Computed values

[r2SCAN+D4] GaTeI (Pnma, #62): heat of formation = -0.50 eV/atom
[a learned potential, on slabs that it relaxed and DFT didn't] 2H-BaNiO3 (P63/mmc): Wulff-averaged surface energy from slabs optimized by a machine learning interatomic potential without DFT relaxation = 1.03 J/m2, surface area share of the dominant form in the equilibrium morphology (slabs relaxed by ML potential, not DFT) = 65 %, flatness of the equilibrium crystal shape from slabs relaxed with a machine-learning potential rather than DFT = 1, elongation of the Wulff construction from slabs optimized with a machine learning interatomic potential but not with DFT = 2.11, Wulff shape sphericity (MLIP-relaxed slabs, no DFT relaxation) = 0.87
[HSE06] Gd2Cr3O12 (C2/c): theoretical min. direct gap = 3.58 eV
[r2SCAN+D4] chair graphane (CH): average volume per atom = 6.4 A^3/atom
[PBEsol] rock-salt ScO: total magnetic moment per atom = 0.00 μB per atom
[HSEsol] NbRuBi (F-43m, #216): average volume per atom = 19.8 A^3/atom
[HSE06] InGa6Al5O18 (P3): theoretical band-gap energy = 5.33 eV
[r²SCAN] Sr3Cd3Si4O14 (Cm, #8): crystal density = 4.44 g cm⁻³, energy above the lowest-energy combination of other phases = 32 meV atom⁻¹, cohesive energy = 5.51 eV/atom
[r²SCAN] Hf5Ge3Si (P6_3/mcm, #193): energy above the lowest-energy combination of other phases = 38 meV atom⁻¹, electronic density of states at the Fermi level N(EF) = 0.38 per eV per atom
[r²SCAN] MgZn2O3 (P6_1, #169): crystal density = 4.75 g cm⁻³, energy above the lowest-energy combination of other phases = 34 meV atom⁻¹, cohesive energy = 4.23 eV/atom
[HSE06] Yb3AsN (Pm-3m, #221): theoretical band-gap energy = 0.00 eV
[the study of a defect (r2SCAN, against HSE06's band edges, with one trapped carrier's self-interaction removed)] wurtzite MgTe, Li_Mg center: energy of formation of the defect with the Fermi energy at the gap centre, in the growth limit that favours it = 0.06 eV